hydroxylated wurtzite ZnO(0001), with 5.6 bridging OH per nm², surface Zn atom (bonded to 3 O, and to S of the adsorbate; 1.1 Å below the adsorbate-free surface's top heavy atom) beside reacted EtSH (split into C2H5S (on Zn) and H (on O)), coverage 0.92 per nm² by HSE06 ΔSCF on r2SCAN+rVV10 geometries (remark: its lab check passed, but had no case like this; the slab has an unscreened polarization field; the slab's own field lowers the top's lines by roughly 0.2 eV against the substrate's; other products may be lower) -> Zn 2p3/2 binding energy shift relative to the substrate peak 0.46 eV
bare a-InGaZnO<sub>4</sub> surface, surface Zn atom (bonded to 3 O, and to N of the adsorbate; 1.5 Å below the adsorbate-free surface's top heavy atom) beside intact adsorbed Hf(NMe2)4, adsorbed at an areal density of 0.86/nm² by r2SCAN ΔSCF on r2SCAN+rVV10 geometries (remark: its lab check passed, but had no case like this; one small patch, and a learned potential made the glass; partly dissociated, with a bond stretched by over 18%) -> Zn 2p3/2 binding energy shift relative to the substrate peak 0.30 eV, Zn 2p3/2 initial-state shift vs. the substrate line 0.45 eV, Zn 2p3/2 final-state shift vs. the substrate line -0.15 eV